Simulation summary

Compound, Symmetry, Method, Total spin mag. moment incl. SO coupling [μB per formula unit]
Tl2PbNp3O12, C2/m, r2SCAN+U, 0.94